Computed values

* RuOCp adsorbed on Ru(10-15): r²SCAN+rVV10//rev-vdW-DF2 (remark: the same calculation in rev-vdW-DF2 missed its lab check) ΔE_form (ref. Ru(s), CH4(g), H2O(g), H2(g)) 3.84 eV
* fragmentation of surface-bound Al(CH3CH(CH2)CH3)(acac) into Al(CH3CH(CH2)CH3) and acetylacetonate adsorbates on NiAl(110) terminated by aluminum and nickel, acac: acetylacetonate: RPBE//rev-vdW-DF2 (remark: DFT didn't follow the whole path) reaction barrier measured from the adsorbed reactant 1.07 eV
* N-Ga3 dangling bond near the polar GaN/Si3N4 interfaces, 0.8 Å into the GaN from interface 2, the N face, (000-1), of GaN against Si3N4, total charge +1, reaction: N-H + H on an anion → bare N + H2: HSE (remark: one path at one site in one model; a lower spin state wasn't relaxed; not checked against measurements) ΔE of the initial state vs. lone neutral DB, free H2 and one hole at E_VBM(GaN) -6.08 eV
* isolated slab with 8 metal-atom layers built from bulk ferroelectric Pca21 ZrO2 in the (011) orientation, polar axis ∥ c, double-sided HF adsorption at 3 per 38 Å² per face: r²SCAN+rVV10 (remark: not checked against measurements; includes the effect of the field from its faces' net charge) surface excess stress per side of the slab, parallel to the 5.27 Å cell axis (negative if compressive) -1.07 N/m, excess in-plane normal force per unit width per face perpendicular to the 5.27 Å cell edge (positive in tension) -2.57 N/m, excess shear stress per face along the 5.27 Å cell edge (absolute value) 0.35 N/m
* adsorbed CH2OH on Mo(321): optB88-vdW//rev-vdW-DF2 (remark: the same calculation in rev-vdW-DF2 missed its lab check) formation energy relative to CH4(g), H2O(g) and H2(g) 0.29 eV
* Zn and Ti co-doped wurtzite AlN (16.7% and 16.7% of cation sites, respectively), (0001) film, +1% epitaxial strain, one Al32Zn8Ti8N48 SQS supercell, single-domain state: GGA-PBEsol (remark: the same calculation in r2SCAN+rVV10 missed its lab check) effective thin-film piezoelectric coefficient d33,f (substrate-clamped, along the surface normal) 8.24 pm/V
* α-cristobalite SiO2(101) slab with single (Q3) silanols at a coverage of 4.9 nm⁻², C atom (in C10H24N3W; bonded to 3 H and N; one of 2 alike) of the adsorbed product of the step O-H* + W(NtBu)2(NMe2)2 → O-W(NtBu)2(NMe2)* + HNMe2, adsorbed at an areal density of 0.61/nm²: r²SCAN+rVV10 (remark: the product may have lower forms) shortest C-H bond distance 1.09 angstrom, C-H bond length (max) 1.10 angstrom, d_C-N 1.45 angstrom, height above the topmost non-hydrogen atom of the adsorbate-free surface 2.6 angstrom
* 211 MAX phase Ta2AlC, after r2SCAN structural relaxation: r²SCAN with spin–orbit coupling + Boltzmann transport with a constant mean free path (remark: the same calculation in r2SCAN missed its lab check; so anisotropic that a polycrystal's value can lie far from the mean) Hall carrier density at 295 K from the absolute value of the average Hall coefficient 1.98 ×10²² cm⁻³, μH(295 K) per nm of mean free path 2.20 cm²/Vs
* TiAl3 in I4/mmm, Sn on Al's site, the lowest of the inequivalent sites: PBEsol on r²SCAN geometries (remark: not checked against measurements) Sn impurity formation energy, referenced to bulk Sn and bulk Al 0.25 eV
* gas-phase reaction SiMe4 + NH3 → SiMe3(NH2) + CH4: ωB97M(2)//PBE0-D3(BJ) ΔH_rxn at 298 K -57.0 kJ mol⁻¹
* β-Si3N4(0001) with 6.0 NH2 and 6.0 NH per nm², band of the antisymmetric deformation of CH3 bonded to C (mixed with the umbrella of CH3 bonded to O; antisymmetric deformation of CH3 bonded to O; 5 modes per cell) at the reacting site after the step N-H* + Hf(MeCp)2Me(OMe) → N-Hf(MeCp)2(OMe)* + CH4, 1.5 nm² cell: GGA-PBEsol (remark: not checked against measurements; the product may have lower forms) infrared band strength per cell for out-of-plane polarisation 8.4 km/mol
* CH3 on Si0.5Ge0.5(100)-(2×1):H, one H on every dimer atom, coverage 0.82 per nm², reacted: CH4 (with H from the surface, unbound): RPBE-D3//r²SCAN+rVV10 (remark: not checked against measurements; one random arrangement of the alloy; other products may be lower) reactive adsorption energy from the gas (negative if exothermic) -1.80 eV
* Ti(CH2)(CH3)Cp2 adsorbed on Si-terminated C49-TiSi2(021) (axes a < c < b): rev-vdW-DF2 Bader charge on the adsorbate (net) -0.66 e, work function shift on adsorption at 1 adsorbate per 1.9 nm² -0.84 eV, highest unscaled harmonic adsorbate frequency ω_max 3162 cm⁻¹
* Al-doped wurtzite Ga0.75Sc0.25N with Al on 50% of cation sites, no applied stress, one quasirandom Al24Sc12Ga12N48 supercell, lowest-energy route found for polarity inversion of 48 f.u., path unconstrained: HSE06 on r²SCAN+rVV10 geometries calculated energy band gap (at the transition state) 4.04 eV
* P21/c monoclinic phase of HfO2 with Gd dopants at 6.25% of cation sites and charge-neutralizing O vacancies at 1.56% of sites, epitaxial constraint: polar phase (001), biaxial strain +1%, orientation of lowest energy for this phase, 1 SQS, Hf30Gd2O63: r²SCAN (remark: not checked against measurements) mean static dielectric constant at fixed strain 18.1, strain-clamped static relative permittivity normal to the film, longest cell axis out of plane and unique twofold axis in plane 15.5, mean optical dielectric constant 4.51, lowest principal clamped static permittivity ε^S 15.1, intermediate principal value of the clamped static dielectric tensor 19.4, largest principal static dielectric constant at fixed strain 19.9
* gaseous GeI4, name: germanium tetraiodide: ωB97M-V without VV10//ωB97X-D3(BJ) permanent electric dipole moment 0.01 D
* wurtzite GaN, substitutional Si on the N site, charge 0, Cs but nearly C3v symmetry, local vibrational mode: the 3rd highest of 3, in a phonon gap: RPBE at r²SCAN's lattice (remark: its lab check passed, but had no case like this) harmonic vibrational wavenumber 405 cm⁻¹
* a-InGaZnO4 at a low density of 4.75 g/cm³, O atom (neighbours Zn at 1.93 Å (which has 4 O), In at 2.02 Å (4 O), In at 2.19 Å (5 O); 3.36 Å from the defect) at an O vacancy (charge +1; the missing O was bonded to 2 In and 1 Ga; nearest metals Ga at 1.8 Å, In at 2.1 Å, Zn at 3.3 Å, In at 3.5 Å and In at 3.7 Å): LAK on r²SCAN geometries (remark: not checked against measurements; a learned potential made the glass; this form is never the stable one in HSE06) isotropic component of the ¹⁷O hyperfine tensor -28.5 MHz, principal ¹⁷O hyperfine coupling constant of smallest magnitude -16.8 MHz, ¹⁷O hyperfine coupling Ayy (intermediate-magnitude principal value) -17.3 MHz, largest-magnitude principal component of the oxygen-17 hyperfine interaction -51.5 MHz
* O + Re system (two neutral atoms in free space), best candidate found for the electronic ground state: scalar-relativistic r²SCAN energy difference ΔE between the second-lowest and lowest electronic configurations found at a separation of 0.2 Å 0.64 eV, energy difference ΔE between the second-lowest and lowest electronic configurations found at a separation of 0.25 Å 0.55 eV, energy difference ΔE between the second-lowest and lowest electronic configurations found at a separation of 0.35 Å 0.86 eV, energy difference ΔE between the second-lowest and lowest electronic configurations found at a separation of 0.4 Å 0.51 eV, energy difference ΔE between the second-lowest and lowest electronic configurations found at a separation of 0.45 Å 0.35 eV, energy difference ΔE between the second-lowest and lowest electronic configurations found at a separation of 0.5 Å 0.12 eV
* the reaction SiH3CH2CHCH2* → CH2CHCH2* + SiH3* on Si-terminated CoSi2(111): rev-vdW-DF2 (remark: not checked against measurements) reaction energy relative to isolated adsorbed species, without coadsorbate interactions -0.78 eV
* O adsorbed on free-standing single-layer 2H-MoTe2: rev-vdW-DF2 (remark: the same atoms are lower as another defect; not checked against measurements) ΔHf(q = 0) vs O2 gas 0.02 eV
* α-Al2O3, substitutional N on the O site next to H at an interstitial site, charge -1, spin 1/2, about C1 symmetry, nucleus: O with 4 Al at 1.87 to 1.98 Å and 1 H at 2.04 Å, 2.04 Å from the atom with the most spin, mean of 2 alike: DD-PBE0 on HSE06 geometries (remark: this charge is never the stable one) Fermi contact hyperfine coupling a_iso of ¹⁷O -40.1 MHz, ¹⁷O axial hyperfine parameter b with A∥ = a + 2b -9.11 MHz, ¹⁷O CQ 2.33 MHz, integrated spin magnetization in the atom's Voronoi volume 0.049 electrons
* amorphous mixed oxide of indium, gallium and zinc in the atomic proportions 5:1:6, Ga atom (with a share of the trapped electrons; neighbours O at 1.96, 1.97 and 1.99 Å; nearest metal Zn at 2.54 Å; 1.52 Å from the defect) at an O vacancy (charge 0; the missing O was bonded to 1 In, 1 Ga and 1 Zn; nearest metals Ga at 1.5 Å, Zn at 1.7 Å, In at 2.4 Å, Zn at 3.2 Å and In at 3.7 Å): LAK on r²SCAN geometries (remark: such values missed their lab check; a learned potential made the glass) C_Q(⁷¹Ga) -23.1 MHz, EFG tensor asymmetry 0.85
* Hf-doped brookite TiO2 (6 Hf on Ti sites per 8 f.u.), disorder modeled by one quasirandom supercell at zero stress: DFT-LDA (remark: the same calculation in r2SCAN+rVV10 missed its lab check; these methods wrongly put other TiO2 phases below rutile; the brookite cell's phonons weren't tested) total energy with respect to the rutile phase -15.3 meV per formula unit
* single copper adatom on suspended monolayer GaS without defects: HSE06+rVV10 on r²SCAN+rVV10 geometries (remark: not checked against measurements; may not be converged) activation energy for penetration of the sheet from the site where it lands 0.53 eV, activation energy for penetration of the sheet from its lowest-energy site 0.96 eV
* gas-phase dissociation Si(O)Me2 → Si(O)Me + CH3: CCSD(T)//ωB97X-D3(BJ) (remark: not checked against measurements) ΔE_diss(0 K) 3.61 eV
* amorphous indium-gallium oxide (1:1 In:Ga), O atom (of a hydroxyl; neighbours Ga at 1.94 Å (which has 4 O), In at 2.15 Å (5 O); H at 0.970 Å; 0.97 Å from the defect) at interstitial H (charge -1; as a hydroxyl; nearest metals Ga at 2.4 Å, In at 2.6 Å, Ga at 2.9 Å, Ga at 3.0 Å and Ga at 3.1 Å): LAK on r²SCAN geometries (remark: such values missed their lab check; a learned potential made the glass; metals trap two of the electrons, and in HSE06 such forms are almost never as stable as charge +1; includes a lasting rearrangement of the glass) ¹⁷O C_Q -7.11 MHz, EFG tensor asymmetry 0.61
* asymmetric 81° grain boundary (4 -1 -3)/(2 -1 -15) in D023 Al3Zr: GGA-PBEsol (remark: not checked against measurements) grain-boundary energy γGB 1.23 J/m^2
* substrate-free ultrathin film of anatase-type TiO2 (parent space group I41/amd, (001) orientation, 4 cation layers), zero adsorbate coverage: one-shot HSE06 on r²SCAN+rVV10 orbitals and geometries (remark: not checked against measurements; these methods wrongly put other TiO2 phases below rutile) total energy referenced to the bulk rutile structure (space group P42/mnm) 392.4 meV per cation, bulk energy difference ΔE (parent crystal minus P42/mnm rutile) -90.5 meV per cation
* Mo_5 cluster on monolayer WSe2, most favorable adsorption geometry found, cluster unreacted with the surface: rev-vdW-DF2 (remark: the same calculation in r2SCAN+rVV10 missed its lab check; rests on an intact structure that is metastable against reacting with the surface) dissociation energy for loss of one atom as an isolated adatom 4.27 eV, energy cost of dividing into two surface-bound clusters with 3 and 2 atoms 4.28 eV
* gaseous CoBr(CO), name: bromo(carbonyl)cobalt: ωB97M-V//ωB97X-D3(BJ) (remark: not checked against measurements; unsure, as CCSD(T) disagrees; spin-contaminated) adiabatic EA 1.67 eV
* gas-phase dissociative electron attachment e⁻ + HfI(NMe2)2 → Hf(NMe2)2 + I⁻: ωB97M-V//ωB97X-D3(BJ) (remark: not checked against measurements) thermochemical reaction threshold ΔE(0 K) 0.66 eV